DFT results

| formula | space group | case | theory | result |
|---|---|---|---|---|
| CsRbNa2Zn2S4 | C2, No. 5 | - | HSE06 | cell volume per atom 26.3 Å³ per atom |
| K2OsO2Cl4 | I4/mmm, No. 139 | (1 0 1) facet, 10.8-Å-thick slab | LDA | E_vac − E_CBM 4.49 eV |
| PtAuAl2 | P2_1/c, No. 14 | - | PET-OMat-S (machine-learned potential) | Θ_D (elastic) 235.8 K |
| Sr2CaAu | Pnma | - | HSE12s | computed energy gap 0.00 eV |
| ScGa2AlN4 | Pm | - | rSCAN | electron band mass 0.29 m_0 |
| SrAg2Al2 | I4/mmm | (100) surface, 8.7 Å film | r²SCAN+SOC | work function φ 3.53 eV |
| Cd4SnSTe2Se2 | C2/m, No. 12 | - | r²SCAN | near-Fermi-level density of states (DOS, window half-width ≈ 0.4 eV) 0.119 states/eV per atom |
| MgY3N | Pm-3m, No. 221 | neutral Mg antisite on the Y site (Mg_Y), 40-site supercell | vdW-DF3-opt2 | near-Fermi-level density of states (DOS, window half-width ≈ 0.4 eV) 0.837 states/eV per atom |